Simulation summary

compound	space group	case	method	remark	result
monoclinic Co1 Ni3 Sn6 Y1	Cm	-3% biaxial strain in the (001) plane, other dimensions held	MACE-MPA-0 (machine-learned potential)	-	E_strained − E_unstrained 25.23 meV atom⁻¹; half-trace of the in-plane stress tensor (compression negative) -7.616 GPa
rhombohedral Ge1 Sb2 Te4	R3̄m	+3% biaxial strain in the (0001) plane	PET-OMat-S (machine-learned potential)	-	volume per atom 30.5 Å3/atom
orthorhombic Ga3 Hf2	Cmcm	+0.75% uniaxial strain along [010]	PBEsol	-	electronic density of states near the Fermi level (within about 0.2 eV) 0.339 states/eV per atom; uniaxial normal stress (compression negative) 1.353 GPa
LaLiF4	P4/mmm	-	PET-MAD-S 1.6 (machine-learned potential)	doubtful: the cell is unstable against strain in DFT	C11 131.8 GPa; C12 47.02 GPa; C13 20.99 GPa; C33 128.9 GPa; C44 -483.9 GPa
Bi12ZrO20	I23	-	PBEsol	-	electron band mass 0.49 m_0
tetragonal Ge1 S4 Sn1	P4̄2c	on the lattice of SnGeSe4	r2SCAN	-	C33 32.00 GPa; C44 14.50 GPa; Poisson's ratio (Voigt–Reuss–Hill average) 0.205; polycrystalline P-wave velocity 3.058 km s⁻¹; S-wave velocity of the polycrystalline material 1.863 km s⁻¹; θD from the mean sound velocity 198.2 K
zinc-blende MnTe	-	-1.5% biaxial strain in the (111) plane	PBEsol	doubtful	magnetocrystalline anisotropy energy (positive for an easy axis) 0.060 meV atom⁻¹
tetragonal As4 La5 Sb1	I4/mmm	-0.75% biaxial strain in the (001) plane	r2SCAN	-	volume per atom 30.5 Å3/atom
Ag2TlNbO4	I-42m	on the lattice of Na2TlNbO4	GW (G0W0 from PBEsol)	-	theoretical E_gap 3.09 eV
monoclinic Al5 Co6 Ga3	Pm	Pm order with 42% unlike pairs	r2SCAN+rVV10	doubtful: it includes the strain energy of another functional's geometry	formation energy per atom -0.33 eV atom⁻¹
ZnSnF6	R-3	-	DD-RSH-CAM	-	theoretical E_gap 10.30 eV
tetragonal Ba5 Bi2 O1 Se1	P4/mmm	-	HSE06	-	bulk modulus B 34 GPa